Computed values

HSE06 gives the Sn$_{Hf}$–Cu$_{i}$ pair in monoclinic HfO$_2$ (charge +2, spin 1/2, about C1 symmetry, nucleus: O with 1 Cu at 1.91 Å and 3 Hf at 2.15 to 2.21 Å, 1.91 Å from the atom with the most spin) a ¹⁷O isotropic hyperfine coupling constant of -39.5 MHz, a uniaxial hyperfine constant b of the oxygen-17 nucleus (A∥ = a + 2b) of -16.3 MHz, a nuclear quadrupole coupling constant of ¹⁷O of -3.24 MHz, an EFG asymmetry parameter η of 0.88, a net spin within the atom's Voronoi cell of 0.090 electrons and a l = 0 projected spin population in the atom's PAW sphere of 0.005 electrons.
r²SCAN on HSE06 geometries gives Pb$_{Al}$ in α-Al$_2$O$_3$ (charge 0, spin 1/2, about C3 symmetry, nucleus: O with 3 Al at 1.84 to 1.96 Å and 1 Pb at 2.33 Å, 2.33 Å from the atom with the most spin, mean of 3 alike) (remark: in a test radical the isotropic part was over 25% off the all-electron value) a ¹⁷O isotropic hyperfine coupling constant of -24.5 MHz and a uniaxial hyperfine constant b of the oxygen-17 nucleus (A∥ = a + 2b) of -7.87 MHz.
PBEsol on HSE06 geometries predicts that Se$_{O}$ in monoclinic ZrO$_2$ (charge +1, spin 1/2, on the O site with 3 Zr at a mean 2.09 Å, about C1 symmetry, nucleus: O with 3 Zr at 2.09 to 2.18 Å, 3.04 Å from the atom with the most spin) (remark: this charge is never the stable one) has a ¹⁷O isotropic hyperfine coupling constant of -5.19 MHz, a uniaxial hyperfine constant b of the oxygen-17 nucleus (A∥ = a + 2b) of -4.01 MHz, a nuclear quadrupole coupling constant of ¹⁷O of 1.29 MHz and a net spin within the atom's Voronoi cell of 0.030 electrons.
r²SCAN on HSE06 geometries predicts that the C$_{O}$–Y$_{Zr}$ pair in ordered Hf$_{0.5}$Zr$_{0.5}$O$_2$ [Pc, no. 7] (polar orthorhombic phase, Hf and Zr in alternate (001) planes, charge +2, spin 1/2, on the O site with 2 Hf and 2 Zr at a mean 2.19 Å, about C1 symmetry, nucleus: O with 1 C at 1.39 Å, 2 Zr at 2.19 to 2.36 Å and 1 Hf at 2.27 Å, 1.39 Å from the atom with the most spin) (remark: in a test radical the isotropic part was over 25% off the all-electron value) has a ¹⁷O isotropic hyperfine coupling constant of -18.2 MHz and a uniaxial hyperfine constant b of the oxygen-17 nucleus (A∥ = a + 2b) of -13.1 MHz.